Q: What does DFT-PBEsol give for the lutetium indium aluminum oxide LuIn2AlO6 in R3?
A: The cell volume per atom is 12 Å3/atom.

Task: estimate the DFT (r2SCAN) result for BaPbPBr in Pmm2.
Answer: formation energy from the elements -1.0 eV/atom

Q: What does DFT-PBEsol give for intermetallic AgCu2Sn in Amm2 (+1.5% equibiaxial strain in (100))?
A: The cell volume per atom is 16 Å3/atom.

Task: estimate the LAK result for the gallium aluminum antimonide Ga2AlSb3 in P6_3mc (remark: doubtful: it includes the strain energy of another functional's geometry).
Answer: formation energy from the elements -0.3 eV/atom

Task: estimate the DFT-PBE result for the scandium aluminum nitride Sc5Al2N7 in R-3m.
Answer: formation energy from the elements -1.7 eV/atom

Q: What does GW (G0W0 from PBE) give for ordered Ga0.5Al0.5N in P3m1 (under 7.5 GPa pressure)?
A: The calculated band gap is 4.5 eV.

Task: estimate the DFT-PBE result for ordered CaS0.5Se0.5 in P-6m2.
Answer: formation energy from the elements -2.0 eV/atom

Task: estimate the PET-OMat-S (machine-learned potential) result for ordered K0.5Na0.5Cl in P-3m1.
Answer: cell volume per atom 28 Å3/atom